Calculated properties

K2Hf2O5 in Pnna by r2SCAN shifted to the HSE06 gap -> refractive index at long wavelengths 1.84, electronic permittivity 3.37, refractive index at 589 nm 1.86, birefringence at long wavelengths 0.028, birefringence at 589 nm 0.031, Abbe number 46
RbGd2CuSeS3 in Cmcm by r2SCAN shifted to the HSE06 gap -> refractive index at long wavelengths 2.42, electronic permittivity 5.88, refractive index at 589 nm 2.64, birefringence at long wavelengths 0.167, birefringence at 589 nm 0.256, onset of direct absorption at 1 per μm 2.28 eV
AuSnSbTe3 in P2_1/m by r2SCAN+rVV10 shifted to the HSE06 gap -> refractive index at long wavelengths 5.26, electronic permittivity 27.7, refractive index at 589 nm 4.71, birefringence at long wavelengths 1.301, birefringence at 589 nm 1.240, onset of direct absorption at 1 per μm 0.89 eV
AgCrZrS4 in Imma by r2SCAN shifted to the HSE06 gap -> refractive index at long wavelengths 2.97, electronic permittivity 8.80, refractive index at 589 nm 3.54, birefringence at long wavelengths 0.038, birefringence at 589 nm 0.148, onset of direct absorption at 1 per μm 1.50 eV
Tl2AgFeF6 in R-3 by r2SCAN+U shifted to the HSE06 gap -> refractive index at long wavelengths 1.81, electronic permittivity 3.26, refractive index at 589 nm 1.85, birefringence at long wavelengths 0.012, birefringence at 589 nm 0.013, Abbe number 27
KMoO3F in P2_1/m by r2SCAN shifted to the HSE06 gap -> refractive index at long wavelengths 1.85, electronic permittivity 3.44, refractive index at 589 nm 1.90, birefringence at long wavelengths 0.147, birefringence at 589 nm 0.162, Abbe number 26
ZnS2O6·6H2O in P-1 by r2SCAN+rVV10 shifted to the HSE06 gap -> refractive index at long wavelengths 1.51, electronic permittivity 2.28, refractive index at 589 nm 1.52, birefringence at long wavelengths 0.028, birefringence at 589 nm 0.026, Abbe number 65
cubic perovskite rubidium nickel fluoride by r2SCAN+U shifted to the HSE06 gap -> refractive index at long wavelengths 1.55, electronic permittivity 2.42, refractive index at 589 nm 1.57, Abbe number 70, onset of direct absorption at 1 per μm 6.70 eV, calculated onset above band gap 0.55 eV
Cs4Y2O4(O2) in C2/m by r2SCAN shifted to the HSE06 gap -> refractive index at long wavelengths 1.84, electronic permittivity 3.37, refractive index at 589 nm 1.87, birefringence at long wavelengths 0.070, birefringence at 589 nm 0.077, Abbe number 33
Cs2EuF5 in C2/m by r2SCAN shifted to the HSE06 gap -> refractive index at long wavelengths 1.45, electronic permittivity 2.10, refractive index at 589 nm 1.45, birefringence at long wavelengths 0.011, birefringence at 589 nm 0.011, Abbe number 100
La9Ni5O19 in Fmm2 by r2SCAN+U shifted to the HSE06 gap -> refractive index at long wavelengths 2.23, electronic permittivity 4.97, refractive index at 589 nm 2.52, birefringence at long wavelengths 0.173, birefringence at 589 nm 0.598, onset of direct absorption at 1 per μm 1.72 eV
CaFe2Sb2(PO4)6 in R-3 by r2SCAN+U shifted to the HSE06 gap -> refractive index at long wavelengths 1.70, electronic permittivity 2.88, refractive index at 589 nm 1.72, birefringence at long wavelengths 0.015, birefringence at 589 nm 0.016, Abbe number 36